An O atom (neighbours Ga at 1.87 Å (which has 4 O), Zn at 1.90 Å (3 O), Zn at 1.97 Å (4 O), Zn at 2.15 Å (4 O); 2.75 Å from the defect) at an O vacancy (charge +2; the missing O was bonded to 4 Zn; nearest metals Zn at 2.3 Å, Zn at 2.5 Å, Zn at 2.7 Å, Zn at 2.7 Å and Ga at 3.3 Å) in Ga-Zn-O in the amorphous phase (Ga:Zn at. ratio 1:1) (smeared by 1 eV, energy axis anchored to the peak position measured for ZnO) was studied in r2SCAN with a full core hole (remark: not checked against measurements; a learned potential made the glass), where its O K-edge absorption cross section at the 1st of 3 peaks equals 1.12 Mb, its O K-edge absorption cross section at the 2nd of 3 peaks equals 0.53 Mb and its σ_peak (O K-edge XAS, peak 3 of 3) equals 0.57 Mb.
Within r2SCAN with half a core hole, an O atom (neighbours Zn at 2.08 Å (which has 4 O), In at 2.18 Å (5 O), In at 2.20 Å (6 O), In at 2.35 Å (6 O)) in In-Zn-O in the amorphous phase (In:Zn at. ratio 5:1) (quenched sample no. 2, free of defects, convolved with a 1 eV broadening function, energies calibrated on the observed peak of ZnO) (remark: not checked against measurements; a learned potential made the glass) is found to have an O K-edge absorption cross section at the 1st of 2 peaks of 0.89 Mb and an O K-edge absorption cross section at the 2nd of 2 peaks of 1.29 Mb.